Computed values

When the P_Si-N_i associate in 4H-SiC in P63mc (4H polytype, charge +1, spin 1/2, on the quasi-cubic site of Si, about C1 symmetry, nucleus: Si with 4 C at 1.82 to 1.89 Å, 1.82 Å from the atom with the most spin) is calculated with hybrid DFT (HSE06), the net spin on the atom (in its Voronoi cell) is 0.004 electrons, the net s spin on the atom (in its PAW sphere) is -0.004 electrons, the net p spin on the atom (in its PAW sphere) is -0.011 electrons and the net d spin on the atom (in its PAW sphere) is 0.010 electrons.

When an isolated pair of neutral Si and Tl atoms (lowest electronic state found, classical scattering by the repulsive part of the potential, by centre-of-mass energy) is calculated with scalar-relativistic MP2 (remark: not checked against measurements), the momentum-transfer cross section (at 100 eV) is 4.17 Å², the momentum-transfer cross section (at 300 eV) is 2.60 Å² and the momentum-transfer cross section (at 1000 eV) is 1.38 Å².

When the reaction La-O + H2O → La-OH + H-O of one molecule with one La-O bond in a-LaAlO3 (at one 2.5 Å bond picked as typical, with the attacked La bonded to 8 O, and the leaving O to 1 Al and 3 La at angles of 92°, 98° and 104° to the bond, in the product) is calculated with r²SCAN+rVV10 (remark: a learned potential made the glass; other bonds change too; the attacked bond doesn't fully break), the distance from the attacked La to the leaving O is 2.99 Å, the distance from the attacked La to the molecule's O is 2.41 Å, the distance from the molecule's O to the transferred H is 3.75 Å and the distance from the leaving O to the transferred H is 0.99 Å.

We ran r²SCAN+rVV10//rev-vdW-DF2 on MoCl5* on B-precovered Mo(110), 23.2 B nm⁻² (slab cell with a surface area of 1.12 nm²) (remark: the same calculation in rev-vdW-DF2 missed its lab check on clean surfaces; an adsorbed state may be short-lived; it may split as it lands; it binds differently on the clean surface) and found that its change in adsorption energy from the clean surface (positive if weaker) is 5.40 eV.

We ran DFT (PBEsol) on the band of the antisymmetric N-H stretch of weakly hydrogen-bonded NH2 bonded to Ga (6 modes per cell) on GaN(10-10) slab with a single H adsorbed on every top-layer N and a single NH2 on every top-layer Ga (1.0 nm² per periodic cell) (remark: not checked against measurements) and found that its infrared intensity (per cell, field normal to the surface) is 1.0 km/mol.

When a V_O center in low quartz (SiO2) (N↑ − N↓ equivalent to 0 μB at q = 0 and 1 μB at q = -1) is calculated with DFT (r2SCAN) (remark: the same atoms are lower as another defect; one charge would lose its carrier to a band; from an extrapolated curve; such barriers missed their lab check, and real ones can be far lower), the classical capture barrier from the configuration-coordinate curves (electron capture at charge 0) is 0.55 eV and the Marcus capture barrier (electron capture at charge 0) is 0.54 eV.

When oxygen atoms inserted at random interstitial positions in ZrSi2 in Cmcm (concentration of 2.9 per 100 host sites) is calculated with DFT (PBEsol), the shortest distance from O to the nearest O is 3.06 Å, the shortest distance from O to the nearest Zr is 2.08 Å, the shortest distance from O to the nearest Si is 1.65 Å, the shortest distance from Zr to the nearest Zr is 3.48 Å, the shortest distance from Zr to the nearest Si is 2.60 Å and the shortest distance from Si to the nearest Si is 2.35 Å.

When the reaction CH3N(C)CH2* → CH2N(C)CH2* + H* on Ni-terminated δ-Ni2Si(100) (axes b < a < c) is calculated with harmonic transition-state theory on r²SCAN+rVV10//rev-vdW-DF2 (remark: the same calculation in rev-vdW-DF2 missed its lab check on barriers), the log10 of the forward rate constant in s⁻¹ (200 °C) is 4.7, the log10 of the forward rate constant in s⁻¹ (300 °C) is 6.1, the log10 of the forward rate constant in s⁻¹ (400 °C) is 7.0 and the log10 of the backward rate constant in s⁻¹ (300 °C, per site at unit coverages) is 8.1.

When a C_O center in alpha-Ga2O3 (q = +4, C relaxed off-site to a vacancy–interstitial-like geometry, no electron–phonon scattering, defect density 1e20 cm⁻³, isotropic average) is calculated with r²SCAN + T-matrix and Boltzmann transport (remark: this method missed its lab check on dopants that give free carriers; the defect's scattering is probably a little low), the lattice thermal conductivity at 300 K (free paths limited by boundaries to 20 nm) is 4.35 W/(m K), the lattice thermal conductivity at 300 K (free paths limited by boundaries to 100 nm) is 5.81 W/(m K) and the lattice thermal conductivity at 300 K (free paths limited by boundaries to 1000 nm) is 8.03 W/(m K).

We ran transition-state theory on optB88-vdW//r²SCAN+rVV10 on butylphosphonic acid adsorbed on a-WO3 with 4.1 OH/nm² (W native oxide model) (1.46 nm² supercell, gas pressure 10 Pa) (remark: not checked against measurements; one patch of a glass that a learned potential made) and found that its log10 of the equilibrium fractional coverage by the intact molecule, ignoring reactions (250 °C) is 0.0.

When O on N's site in β-Si3N4 in P63/m (in its lowest form at each charge) is calculated with DFT (r2SCAN) (remark: a doubtful state; not checked against measurements), the lowest principal value of the elastic dipole (positive if it expands the crystal) (charge -1, Fermi level at the valence band top) is -2.9 eV, the middle principal value of the elastic dipole (positive if it expands the crystal) (charge -1, Fermi level at the valence band top) is 1.0 eV and the highest principal value of the elastic dipole (positive if it expands the crystal) (charge -1, Fermi level at the valence band top) is 10.2 eV.

We ran PBE0-D3(BJ)/SMD//B3LYP-D4 with 12 explicit outer waters on the aqueous-phase deprotonation reaction [In(C2H4NO2)(H2O)4]²⁺ → [In(C2H4NO2)(OH)(H2O)3]⁺ + H⁺ (ligand, in any protonation state: glycinate) (remark: the same calculation in ωB97M-V/SMD missed its lab check; the method's mean absolute error on like measurements is 2.2 log units) and found that its pKa at 25 °C is 2.9.

We ran DD-RSH-CAM on an Au_Y center in cubic Y2O3 in Ia-3 (at the 24d position, 6 × O at ⟨d⟩ = 2.28 Å) (remark: this charge state isn't settled) and found that its distance from the Au atom to its nearest neighbour, O (charge +3) is 1.98 Å, its displacement of the Au atom from the lattice site (charge +3) is 0.84 Å, its distance from the Au atom to its nearest neighbour, O (charge +1) is 1.99 Å, its displacement of the Au atom from the lattice site (charge +1) is 0.21 Å, its distance from the Au atom to its nearest neighbour, O (charge 0) is 1.99 Å and its displacement of the Au atom from the lattice site (charge 0) is 0.23 Å.

We ran PBEsol + Boltzmann transport with a constant mean free path on La3Pd4Zn4 in Immm (r2SCAN-relaxed structure, a < b < c) (remark: the same calculation in r2SCAN missed its lab check) and found that its ordinary weak-field Hall coefficient at 295 K (negative if electron-like) (field along a) is -2.06 ×10⁻¹⁰ m³/C, its ordinary weak-field Hall coefficient at 295 K (negative if electron-like) (field along b) is -0.044 ×10⁻¹⁰ m³/C, its ordinary weak-field Hall coefficient at 295 K (negative if electron-like) (field along c) is -1.02 ×10⁻¹⁰ m³/C and its ordinary weak-field Hall coefficient at 295 K (negative if electron-like) (averaged over directions) is -1.04 ×10⁻¹⁰ m³/C.

When the reaction OH* + EtOH → OEt* + H2O (EtOH = ethanol) on hydroxylated m-ZrO2(-111) surface (4.5 bridging OH/nm²) (1.33 nm² supercell, gas pressure 10 Pa) is calculated with transition-state theory on HSE06-D3(BJ)//r²SCAN+rVV10 (remark: r2SCAN+rVV10 missed its lab check on sticking probabilities; an upper limit; includes a rearrangement of the surface; no saddle was found), the log10 of the net rate per site in s⁻¹, ignoring competing reactions (150 °C) is 4.6, the log10 of the net rate per site in s⁻¹, ignoring competing reactions (250 °C) is 4.5, the log10 of the net rate per site in s⁻¹, ignoring competing reactions (350 °C) is 4.5 and the log10 of the net rate per site in s⁻¹, ignoring competing reactions (450 °C) is 4.4.

When Ag diffusion via vacancies in WC in P-6m2 (substitutional on the W site, paired with V_W) is calculated with optB86b-vdW on r²SCAN geometries (remark: the same calculation in r2SCAN missed its lab check), the activation energy of diffusion at a fixed vacancy concentration is 2.86 eV.

When PhSH adsorbed on TiN(111), with a full layer of NH in the places of the next N (adsorbed without dissociation, 1.08/nm²) is calculated with r²SCAN+rVV10 (remark: an idealized termination), the shortest nonbonded distance from adsorbate H to surface H is 1.96 Å, the largest change in S-C bond length on adsorption is 0.021 Å and the largest change in S-H bond length on adsorption is 0.014 Å.

When cleavage along a (111) plane doped with Te at Si sites in Si in Fd-3m (Te coverage 1.95 atoms nm⁻² or 1 per 4 primitive 1×1 cells, no net cell charge, cleavage through a 2.36 Å interlayer gap) is calculated with r²SCAN+rVV10 on r²SCAN geometries (remark: not checked against measurements; may depend on the slab's thickness; less certain, as the guest may lift the face's reconstruction), the change in the relaxed work of separation per Te atom (its segregation energy from the crystal to the new surface, negative if it embrittles) is -2.92 eV, the relative change in the relaxed work of separation (from the pure crystal's) is -27.7 % and the relaxed work of separation (both faces together) is 2.39 J/m².

We ran r²SCAN+rVV10//rev-vdW-DF2 on the surface reaction SiH2Br_ads → SiH2_ads + Br_ads on tetragonal MoSi2(110) terminated by both Mo and Si atoms (remark: not checked against measurements) and found that its reaction energy (each species adsorbed separately) is -0.63 eV.

We ran transition-state theory on ωB97M-V//r²SCAN+rVV10 with a CCSD(T) cluster correction on the reaction H2(g) + Br* → H* + HBr(g) (exchange with a surface group; the two bonds swap partners) at a surface Ge atom on Ge(001)-2x1:Br (in-plane supercell area 2.56 nm²) (remark: not checked against measurements) and found that its log10 of the rate of crossing the barrier in s⁻¹ (from the gas at 1 Torr, per free site, 300 °C) is -13.2, its log10 of the rate of crossing the barrier in s⁻¹ (from the gas at 1 Torr, per free site, 400 °C) is -10.6 and its log10 of the rate of crossing the barrier in s⁻¹ (from the gas at 1 Torr, per free site, 500 °C) is -8.7.

We ran LAK on r²SCAN geometries on an O atom (bonded to 1 In and 2 Ga; 2.74 Å from the defect) at an O vacancy holding two H (charge +2; as one H on metal and a hydroxyl; the missing O was bonded to 1 In, 2 Ga and 1 Zn; nearest metals Zn at 1.8 Å, In at 2.0 Å, Ga at 2.4 Å, Ga at 2.8 Å and Ga at 3.2 Å) in amorphous In-Ga-Zn oxide (In:Ga:Zn = 1:2:1) (remark: such values missed their lab check; a learned potential made the glass; includes a lasting rearrangement of the glass) and found that its quadrupole coupling C_Q of ¹⁷O is 4.65 MHz.

When CH3C(CH)N(ads) → CH3CN(ads) + CH(ads) on W(110) is calculated with rev-vdW-DF2 (remark: not checked against measurements), the reaction energy (each species adsorbed separately) is -0.93 eV.

We ran ωB97M-V/SMD//B3LYP-D4 with no outer waters on the aqueous equilibrium [MoO(OH)3(H2O)] + NH3 ⇌ [MoO(NH3)(OH)3(H2O)] (remark: not checked against measurements, and ωB97M-V/SMD's mean absolute error on binding constants is 8.1 log units) and found that its log10 of the equilibrium constant at 25 °C is 3.9 and its standard Gibbs energy of reaction at 25 °C is -22.0 kJ/mol.

When HF-induced Si–O scission of Si(NH2)3-OSiH3 (SiON cluster model) in water (3 additional explicit H₂O, etchant at 1 mol L⁻¹, associative reaction path) is calculated with B3LYP-D4/C-PCM (remark: this method missed its lab check; probably overstates the barrier, as another protonated group would leave first), the Gibbs energy rise at 25 °C (between the two points that set ωB97M-V's barrier) is 63.7 kJ/mol.